Simulation summary

r2SCAN+rVV10 gives the reaction La-O + HBr → La-Br + H-O of one molecule with one La-O bond in amorphous La2Si2O7 (at one 2.41 Å bond picked for a low transition state, with the attacked La bonded to 7 O, and the leaving O to 1 Si and 2 La at angles of 97° and 121° to the bond) (remark: a learned potential made the glass; other bonds change too; the molecule falls apart with no barrier; the attacked bond doesn't fully break) a zero-point contribution to the energy of reaction (referenced to the isolated molecule and pristine glass) of 0.16 eV.

RPBE//rev-vdW-DF2 predicts that atomic Ti adsorbed on Al-terminated γ-TiAl(110) precovered with 17.5 Al per nm² (1.37 nm² cell) (remark: the same calculation in rev-vdW-DF2 missed its lab check on clean surfaces) has a formation energy relative to Ti(s) of 0.78 eV and a ΔE$_{ads}$ relative to the clean surface (positive = weaker adsorption) of 0.32 eV.